## MnRhTe4 [P2/m]
r2SCAN meta-GGA results
cell volume per atom: 25.5 Å³ per atom

## Na₂Ti₄O₉ (sodium tetratitanate) [P-3c1, trigonal]
r2SCAN+rVV10, from the elastic constants results
v_L (polycrystal): 7.10 km/s
transverse elastic wave velocity v_t of the polycrystalline material: 3.78 km/s
θ_D from the elastic constants C_ij: 556 K

## NaPaPd6 [P4/mmm], (101) surface
r2SCAN meta-GGA results
surface formation energy: 1.47 J/m^2

## V₂O₅ (vanadium pentoxide) [Fdd2, orthorhombic]
r2SCAN+rVV10 results
E_f: -2.42 eV/atom
experiment: V2O5 (Pmmn): formation enthalpy -2.31 eV/atom (298 K)